Calculated properties

r2SCAN run on scandium pyrosilicate (Sc2Si2O7) [No. 14] finished: formation energy = -3.44 eV atom⁻¹
PBEsol run on Cu3In [P63/mmc] finished: formation energy = -0.01 eV atom⁻¹
r2SCAN+U run on Cu6CrO8 [No. 225] finished: formation energy = -0.95 eV atom⁻¹
r2SCAN run on Sr2NiWO6 [I4/m] finished: formation energy = -2.65 eV atom⁻¹
r2SCAN run on SrMg5O6 [C2/m] finished: formation energy = -2.81 eV atom⁻¹
HSE06 run on barium digermanate (BaGe2O5) [No. 55] finished: formation energy = -1.94 eV atom⁻¹
r2SCAN run on Zr3GaC4 [Pm-3m] finished: formation energy = -0.30 eV atom⁻¹
r2SCAN run on Zn5Te4Se [R3m] finished: formation energy = -0.61 eV atom⁻¹
r2SCAN run on Li3Nb4VO12 [No. 1] finished: formation energy = -2.75 eV atom⁻¹
r2SCAN+D4 run on Y4N3 [No. 166] finished: formation energy = -1.72 eV atom⁻¹
revTPSS run on PtAg7 [No. 225] finished: formation energy = -0.02 eV atom⁻¹
r2SCAN+U run on SrNiF4 [No. 36] finished: formation energy = -3.27 eV atom⁻¹
r2SCAN run on Ba2AgTeO6 [No. 87] finished: formation energy = -1.90 eV atom⁻¹
r2SCAN run on molybdenum(III) sulfide (Mo2S3) [No. 11] finished: formation energy = -0.82 eV atom⁻¹ [experiment: formation enthalpy = -387 kJ/mol (298 K)]
r2SCAN run on Ti3NiAl2N [No. 227] finished: formation energy = -1.04 eV atom⁻¹
r2SCAN run on NbPtSi [No. 62] finished: formation energy = -0.86 eV atom⁻¹
r2SCAN run on Ta4N5 [No. 87] finished: formation energy = -1.27 eV atom⁻¹
r2SCAN run on CdRuO4 [No. 2] finished: formation energy = -1.04 eV atom⁻¹
r2SCAN run on MgSnAsP [No. 9] finished: formation energy = -0.41 eV atom⁻¹
r2SCAN run on Ba2Sn [No. 62] finished: formation energy = -0.77 eV atom⁻¹
r2SCAN run on CaSb3 [No. 2] finished: formation energy = -0.53 eV atom⁻¹
HSE06+D3 run on Ba3Sc2O5I2 [No. 139] finished: formation energy = -3.11 eV atom⁻¹
r2SCAN run on Sc3MgNi4 [R-3m] finished: formation energy = -0.39 eV atom⁻¹
r2SCAN run on LaNi4Rh [No. 65] finished: formation energy = -0.29 eV atom⁻¹
r2SCAN run on LaMg3Ir [No. 11] finished: formation energy = -0.37 eV atom⁻¹
HSE06 run on Zn3Al2SeS5 [No. 146] finished: formation energy = -1.05 eV atom⁻¹
r2SCAN+U run on Sr3Co2O6 [No. 15] finished: formation energy = -2.29 eV atom⁻¹
r2SCAN run on Zr2RuGa3 [No. 194] finished: formation energy = -0.65 eV atom⁻¹
r2SCAN run on Ag2CdSiTe2Se2 [No. 5] finished: formation energy = -0.32 eV atom⁻¹
r2SCAN run on Mn3Ga2Al [No. 65] finished: formation energy = -0.27 eV atom⁻¹
r2SCAN+rVV10 run on barium hexafluorostannate (BaSnF6) [No. 148] finished: formation energy = -3.42 eV atom⁻¹
r2SCAN run on Ag3GeO4 [No. 218] finished: formation energy = -0.76 eV atom⁻¹